First-principles data

Task: estimate the HSE06 result for F_O (site 4 of 8) in TiV2NbO8 [Pm] (1 in 16).
Answer: net spin magnetic moment per cell 7 μB and maximum site-projected spin moment 1.320 μB